At the PBEsol level, antimony sesquioxide(001) (space group Pccn) (film thickness 10.8 Å) shows a surface energy of 0.80 J/m².
At the PET-MAD-S 1.6 (machine-learned potential) level, Al₅PAs₄(010) (space group Cm) (film thickness 4.0 Å) shows a surface energy of 0.70 J/m².
Experimentally, ZnSe (F-43m) has a surface energy of 0.6 J/m² ((110) face, fracture energy, fracture experiments). According to LDA, the (10-10) surface of wurtzite ZnSe (space group P63mc) (3.4 Å film) (remark: doubtful: it includes the strain energy of another functional's geometry) has a surface energy of 0.41 J/m².
According to WC, Al₂CuNi(110) (space group P4/mmm) (film thickness 6.1 Å) (remark: doubtful: it includes the strain energy of another functional's geometry) has a surface energy of 1.45 J/m².
At the PBEsol+U level, the (100) surface of HfTiO4 (space group I-4m2) (5.9 Å film) shows a surface energy of 1.02 J/m².
According to PBEsol, Ta₂ZrC₃(101̄0) (space group P3̄m1) (film thickness 8.3 Å) has a surface energy of 3.94 J/m².
At the SevenNet-0 (machine-learned potential) level, ZnMg₅O₆(010) (space group Cmmm) (film thickness 6.3 Å) shows a surface energy of 0.87 J/m².
At the PET-OMAD-S (machine-learned potential) level, the (010) surface of GaAl2P2As (space group Imm2) (5.9 Å film) shows a surface energy of 0.92 J/m².
In experiments on ZrO2 (monoclinic, P21/c), the mean surface energy is 1.9 J/m² (surface enthalpy, derived from experimental data). According to rigid-ion Morse (force field), the (010) face of baddeleyite (zirconium(IV) oxide) (film thickness 7.9 Å) has a surface energy of 3.82 J/m².
At the LDA level, the (11-20) surface of PtSeTe (space group P3m1) (9.8 Å film) (remark: doubtful: it includes the strain energy of another functional's geometry) shows a surface energy of 1.04 J/m².
According to PBEsol, LiGe₂N₃(110) (space group Cmc2₁) (film thickness 4.8 Å) has a surface energy of 1.45 J/m².
At the PBEsol level, Ge₂SeTe(010) (space group Cm) (film thickness 8.1 Å) shows a surface energy of 0.33 J/m².